DFT results

NaBiTi2O6 (Pmm2); DFT (PBEsol) (remark: doubtful: it relaxed to a cell whose proportions differ from the given one's by over 8%); harmonic mean of the directional hole effective masses 1.634 mₑ; Hill-averaged shear modulus G_H 44.10 GPa; aggregate Young's modulus Y (VRH) 112.9 GPa; Poisson's ratio (Voigt–Reuss–Hill average) 0.280; longitudinal acoustic velocity (polycrystalline average) 4.987 km s⁻¹
Li4BaN2 (I41/amd); HSE06 hybrid DFT; calculated lowest direct bandgap 1.959 eV